DFT results

crystal	symmetry	case	functional	result
Ca₂RhPt₃	#166	-	PBEsol+DMFT	largest lasting moment of a d shell in the paramagnet 0.064 μB; largest instantaneous moment of a d shell 1.123 μB; mass enhancement of the quasiparticles 1.058
NiB	Cmcm	-	PBEsol+DMFT	largest lasting moment of a d shell in the paramagnet 0.037 μB; largest instantaneous moment of a d shell 1.054 μB; mass enhancement of the quasiparticles 1.168
WRu₃Al₂	#123	biaxial ε_∥ = -1%, (100) plane	PBEsol+DMFT	largest lasting moment of a d shell in the paramagnet 0.030 μB; largest instantaneous moment of a d shell 1.478 μB; mass enhancement of the quasiparticles 1.083
NbCo₂Ti	#225	-	PBEsol+DMFT	largest lasting moment of a d shell in the paramagnet 0.722 μB; largest instantaneous moment of a d shell 1.771 μB; mass enhancement of the quasiparticles 2.057
Nb2Pt3	I4/mmm	on the lattice of Hf2Pt3	PBEsol+DMFT	largest lasting moment of a d shell in the paramagnet 0.197 μB; largest instantaneous moment of a d shell 1.730 μB; mass enhancement of the quasiparticles 1.111
Ca₂MnO₃	#164	-	PBEsol+DMFT	largest lasting moment of a d shell in the paramagnet 4.865 μB; largest instantaneous moment of a d shell 4.879 μB
CoC2N2S2	C2/m	at 0.5 GPa	PBEsol+DMFT	largest lasting moment of a d shell in the paramagnet 2.772 μB; largest instantaneous moment of a d shell 2.829 μB
MnPbO₃	#148	-	PBEsol+DMFT	largest lasting moment of a d shell in the paramagnet 2.932 μB; largest instantaneous moment of a d shell 3.130 μB
V₂GaC	#194	biaxial ε_∥ = +3%, (0001) plane	PBEsol+DMFT	largest lasting moment of a d shell in the paramagnet 0.159 μB; largest instantaneous moment of a d shell 1.806 μB; mass enhancement of the quasiparticles 1.218
Mn5Ru	Cmmm	-	PBEsol+DMFT	largest lasting moment of a d shell in the paramagnet 1.015 μB; largest instantaneous moment of a d shell 2.307 μB; mass enhancement of the quasiparticles 2.228
LaTiNi₂	#38	-	PBEsol+DMFT	largest lasting moment of a d shell in the paramagnet 0.271 μB; largest instantaneous moment of a d shell 1.651 μB; mass enhancement of the quasiparticles 1.238
Cr₄N	#65	at a pressure of 5 GPa	PBEsol+DMFT	largest lasting moment of a d shell in the paramagnet 0.475 μB; largest instantaneous moment of a d shell 2.097 μB; mass enhancement of the quasiparticles 1.481
zinc-blende MnN	-	-	PBEsol+DMFT	largest lasting moment of a d shell in the paramagnet 1.282 μB; largest instantaneous moment of a d shell 2.322 μB; mass enhancement of the quasiparticles 2.813
NbFe4	I4/mmm	-	PBEsol+DMFT	largest lasting moment of a d shell in the paramagnet 2.095 μB; largest instantaneous moment of a d shell 2.519 μB
La2Rh3Ni	R-3m	-	PBEsol+DMFT	largest lasting moment of a d shell in the paramagnet 0.111 μB; largest instantaneous moment of a d shell 1.222 μB; mass enhancement of the quasiparticles 1.260
VSi₂I₆	#12	-	PBEsol+DMFT	largest lasting moment of a d shell in the paramagnet 2.998 μB; largest instantaneous moment of a d shell 3.088 μB
NiPt₅Fe₂	#139	-	PBEsol+DMFT	largest lasting moment of a d shell in the paramagnet 2.867 μB; largest instantaneous moment of a d shell 3.016 μB
PdCoO₂ delafossite	-	-	PBEsol+DMFT	largest lasting moment of a d shell in the paramagnet 0.052 μB; largest instantaneous moment of a d shell 1.031 μB; mass enhancement of the quasiparticles 1.218
Hf2VS3Se3	P3m1	-	PBEsol+DMFT	largest lasting moment of a d shell in the paramagnet 1.312 μB; largest instantaneous moment of a d shell 2.067 μB; mass enhancement of the quasiparticles 2.227
NiCuAs	#216	-	PBEsol+DMFT	largest lasting moment of a d shell in the paramagnet 0.069 μB; largest instantaneous moment of a d shell 0.979 μB; mass enhancement of the quasiparticles 1.190
B2 TiCo	-	+3% biaxial strain parallel to (110), zero out-of-plane strain	PBEsol+DMFT	largest lasting moment of a d shell in the paramagnet 0.556 μB; largest instantaneous moment of a d shell 1.630 μB; mass enhancement of the quasiparticles 1.825
La₂CrMoO₈	#5	uniaxial strain ε = +2% along [001]	PBEsol+DMFT	largest lasting moment of a d shell in the paramagnet 1.844 μB; largest instantaneous moment of a d shell 2.237 μB
WVS₂Se₂	#156	-	PBEsol+DMFT	largest lasting moment of a d shell in the paramagnet 0.527 μB; largest instantaneous moment of a d shell 1.846 μB; mass enhancement of the quasiparticles 1.494
MoWSi4	Cmmm	-	PBEsol+DMFT	largest lasting moment of a d shell in the paramagnet 0.039 μB; largest instantaneous moment of a d shell 1.661 μB; mass enhancement of the quasiparticles 1.029
Mn₂NiSi	#123	-	PBEsol+DMFT	largest lasting moment of a d shell in the paramagnet 1.992 μB; largest instantaneous moment of a d shell 2.643 μB
Cs₂AgAuTiS₄	#21	at a pressure of 2 GPa	PBEsol+DMFT	largest lasting moment of a d shell in the paramagnet 0.000 μB; largest instantaneous moment of a d shell 1.501 μB
Ni₂As	#129	fixed Cu₂As cell	PBEsol+DMFT	largest lasting moment of a d shell in the paramagnet 0.144 μB; largest instantaneous moment of a d shell 1.027 μB; mass enhancement of the quasiparticles 1.564
W₃MoC₄	#38	-	PBEsol+DMFT	largest lasting moment of a d shell in the paramagnet 0.027 μB; largest instantaneous moment of a d shell 1.699 μB; mass enhancement of the quasiparticles 1.015
Cr₃Ge	#223	-	PBEsol+DMFT	largest lasting moment of a d shell in the paramagnet 0.196 μB; largest instantaneous moment of a d shell 1.961 μB; mass enhancement of the quasiparticles 1.284
V₂WB₆	#166	-	PBEsol+DMFT	largest lasting moment of a d shell in the paramagnet 0.220 μB; largest instantaneous moment of a d shell 1.796 μB; mass enhancement of the quasiparticles 1.207
MnRhPtGa	#216	fixed MnRhPtAl cell	PBEsol+DMFT	largest lasting moment of a d shell in the paramagnet 3.903 μB; largest instantaneous moment of a d shell 4.009 μB
FeRh2In	P4/mmm	at 9 GPa	PBEsol+DMFT	largest lasting moment of a d shell in the paramagnet 2.963 μB; largest instantaneous moment of a d shell 3.096 μB